* Cu6Zn2Au3 (space group C2/m, #12): PET-OMat-S (machine-learned potential) cell volume per atom 14.0 Å³/atom